Crystal & Symmetry & System & Method & Remark & Result \\
\hline
SrZnSn$_{2}$ & P2$_{1}$/m & - & BEEF-vdW & - & DOS near E$_{F}$ (about ±0.2 eV) 0.245 states/eV per atom \\
Sc$_{2}$Al$_{3}$Ge$_{2}$(100) surface & C2/m & 4.8 Å thick layer & HSE06 & - & work function φ 4.08 eV \\
CrRuIr6 & P4/mmm & Ag substituting for Ru, 1 in 4 & PBEsol & doubtful & energy of substitution 1.03 eV \\
MgBeZn$_{2}$O$_{4}$(100) surface & I$\bar{4}$2m & 11.0 Å thick layer & HSE06 & - & theoretical band gap 2.11 eV \\
BaIrIn$_{2}$ & R3m & - & r2SCAN+SOC & - & DOS near E$_{F}$ (about ±0.2 eV) 0.545 states/eV per atom; ⟨v$_{F}$⟩ 4.205 10⁵ m/s \\
SrIr2SnSb & P4/nmm & (100) surface, 6.6 Å film & HSE12s & - & theoretical band gap 0.00 eV \\
LiNbIrAl(110) surface & F$\bar{4}$3m & 10.8 Å thick layer & vdW-DF3-opt2 & doubtful: it includes the strain energy of another functional's geometry & E$_{surf}$ 2.38 J m⁻² \\
BaAgSeF(100) surface & P4/nmm & 6.5 Å thick layer & HSE06 & - & theoretical band gap 1.81 eV \\
VFe$_{2}$Pd$_{2}$Pt$_{4}$ & Cm & - & BEEF-vdW & doubtful: it includes the strain energy of another functional's geometry & formation energy -0.28 eV per atom \\
Sr$_{2}$Pt$_{3}$Zn$_{6}$ & P$\bar{6}$2m & - & r2SCAN & - & theoretical band gap 0.00 eV \\
ZrVGe(001) surface & I4/mmm & 14.4 Å thick layer & LDA & - & DOS near E$_{F}$ (about ±0.2 eV) 0.694 states/eV per atom \\
ZrV$_{9}$Mo$_{2}$Si$_{4}$ & P1 & two dopants in close proximity & HSE12 & doubtful: it includes the strain energy of another functional's geometry & pairwise interaction energy ΔE$_{int}$ (positive = repulsive) -0.428 eV \\